SmOCl in R-3m by r²SCAN+rVV10 (remark: 4f moments left out) → net magnetic moment 0.0 μB per atom